{"formula": "B5InN4P2", "sg": "Amm2", "xc": "GFN1-xTB (tight binding)", "lowest q = 0 optical phonon frequency ν_opt (minus sign if imaginary) [cm⁻¹]": -345.4}
{"formula": "Sb2SeTe2", "case": "ultrathin sheet, isotropic in-plane strain of +2.25%", "xc": "LDA", "lowest q = 0 optical phonon frequency ν_opt (minus sign if imaginary) [cm⁻¹]": 50.30}
{"formula": "tantalum monoarsenide (TaAs)", "sg": "I4_1md", "case": "(001) biaxial strain, ε = -0.5%", "xc": "PBE", "lowest q = 0 optical phonon frequency ν_opt (minus sign if imaginary) [cm⁻¹]": 119.9}
{"formula": "ordered GaP0.5Sb0.5", "sg": "R3m", "xc": "PET-MAD-S 1.6 (machine-learned potential)", "lowest q = 0 optical phonon frequency ν_opt (minus sign if imaginary) [cm⁻¹]": 61.14}